Computed values

With PBEsol, we obtain for the (100) surface of monoclinic Mn₂Fe₃ [C2/m, No. 12] (film thickness 5.7 Å) a surface energy of 3.36 J/m².
With r²SCAN, we obtain for the (101) surface of tetragonal Nb₃Si₂ [P4/mbm, No. 127] (film thickness 7.7 Å) a surface energy of 2.59 J/m².
Calculations on the (0001) surface of rhombohedral Mn₃Ga₄ [R3̄m, No. 166] (film thickness 13.0 Å) with r²SCAN (remark: doubtful: it includes the strain energy of another functional's geometry) yield a surface energy of 1.41 J/m².
With PET-OMat-S (machine-learned potential), we obtain for the (101̄0) surface of hexagonal Mg₂Rh [P6̄2m, No. 189] (film thickness 19.4 Å) a surface energy of 1.07 J/m².
Calculations on the (101̄0) surface of hexagonal Mg₃La₃Au₂In [P6̄2m, No. 189] (film thickness 19.6 Å) with HISS (remark: doubtful: it includes the strain energy of another functional's geometry) yield a surface energy of 1.05 J/m².
Calculations on the (001) surface of orthorhombic AuSn [Pnma, No. 62] (film thickness 5.6 Å) with HSE06 (remark: doubtful: it includes the strain energy of another functional's geometry) yield a surface energy of 0.51 J/m².
With SevenNet-l3i5 (machine-learned potential), we obtain for the (110) surface of tetragonal Nb₄Mo [I4/m, No. 87] (film thickness 20.6 Å) a surface energy of 2.28 J/m².
With HSE06, we obtain for the (001) surface of monoclinic Sr₃Au₂Sn₂ [C2/m, No. 12] (film thickness 22.7 Å) (remark: doubtful: it includes the strain energy of another functional's geometry) a surface energy of 0.72 J/m².